Computed values

crystal & space group & system & method & calculated band gap [eV] \\
\hline
tetragonal Ag₂GeHgTe₄ & I-4, tetragonal & - & PBE0 & 1.09 \\
wolframite-type FeMoO₄ & - & - & optB86b-vdW+SOC & 0.00 \\
monoclinic Cu₇Rh₃ (1 1 0) & C2/m, monoclinic & film 3.5 angstroms in thickness & BEEF-vdW & 0.00 \\
Sn5S6 & C2/m & - & HSE06 hybrid DFT & 0.72 \\